DFT results

MgHF (P4/nmm) by GAM -> formation energy per atom -1.54 eV/atom
vacancy-ordered double perovskite Cs2PtI6, biaxial ε_∥ = -0.75%, (111) plane by r2SCAN -> strain energy E_s 0.418 meV per atom, average in-plane normal stress (+ tensile, − compressive) -0.186 GPa
Co2PdSi2 (P4/mbm), under biaxial strain of +2.4% in the (100) plane, other dimensions fixed by r2SCAN -> DOS near E_F (about ±0.2 eV) 0.543 states/eV per atom, strain energy E_s 20.12 meV per atom, average in-plane normal stress (+ tensile, − compressive) 11.03 GPa
In2Sc3AlN6 (Pm) by WC -> calculated bandgap 1.23 eV
Pb3Te2Br2 (C2/m), biaxial ε_∥ = +0.75%, (001) plane by PBEsol -> atomic volume 36.7 Å3/atom
Ti4Ir2Co4NiPtAl4 (I-42m), +2% strain applied along the [001] axis by PBEsol -> atomic volume 13.0 Å3/atom
Ti2Ru2CoCuAl2 (P-4m2) by PET-OMat-S (machine-learned potential) (remark: without LO-TO splitting) -> ω_max(Γ) 370 1/cm
ZrTiSe3Te (Cm), under biaxial strain of -3% in the (100) plane, other dimensions fixed by HSE06 -> DOS near E_F (about ±0.2 eV) 0.120 states/eV per atom
BaSnAs (P21/m) by AM05 (remark: doubtful) -> DOS near E_F (about ±0.2 eV) 0.533 states/eV per atom
SrRu2Se6 (P-31m) by LAK -> atomic volume 23.8 Å3/atom
V11Co (Immm), +2.4% strain applied along the [001] axis by PBEsol -> atomic volume 12.6 Å3/atom
MgKCl3 (R-3) by HSE06 -> mass density 2.077 g/cm³, mean nearest-neighbor separation 2.624 angstrom, lattice constant a 6.738 angstrom, c-axis lattice parameter 20.71 angstrom, mean distance between the potassium site and the 3 closest atoms 3.039 angstrom; vs lab value: MgKCl3 (phase not stated): density 2.2 g/cm³